We ran hybrid DFT (HSE06) on a CuIn$_2$La(110) slab in Cmcm, #63 (film thickness 8.3 Å) and found that its density of states within about 0.2 eV of the Fermi level is 0.625 states/eV per atom.

When delta-Pd2Al3 in P-3m1 is calculated with optPBE-vdW, the density of states within about 0.2 eV of the Fermi level is 0.242 states/eV per atom.

We ran HSE06+D3(BJ) on a sheet of Hf$_3$Te$_2$ in I4/mmm, #139 (3 layers thick) and found that its density of states within about 0.2 eV of the Fermi level is 0.290 states/eV per atom.

We ran DFT (r2SCAN) on a Se$_4$Ti$_3$(010) slab in C2/m, #12 (film thickness 3.5 Å) and found that its density of states within about 0.2 eV of the Fermi level is 0.843 states/eV per atom.